Computed values

the Mn-Al compound Mn$_{5}$Al (C2/m) was studied in DFT (r2SCAN), where its second-order elastic constant C$_{11}$ equals 167 GPa, its second-order elastic constant C$_{12}$ equals 3.9 GPa, its second-order elastic constant C$_{13}$ equals 46.1 GPa, its second-order elastic constant C$_{22}$ equals 186 GPa, its second-order elastic constant C$_{23}$ equals 27.2 GPa and its second-order elastic constant C$_{33}$ equals 156 GPa.
Within DFT (r2SCAN), the La-Ga compound La$_{5}$Ga$_{4}$ (C2/m) is found to have a DOS(E$_{F}$) of 0.75 per eV per atom.
the Nb-Cr-Mn compound Nb$_{2}$CrMn (P4/mmm) was studied in DFT (r2SCAN), where its avg. Bader charge (Nb) equals 0.53 e, its avg. Bader charge (Cr) equals -0.30 e and its avg. Bader charge (Mn) equals -0.77 e.
Rb3TiF6 (P-1) was studied in hybrid DFT (HSE06), where its max. abs. magnetic moment per Ti atom (within atomic spheres) equals 0.72 μB.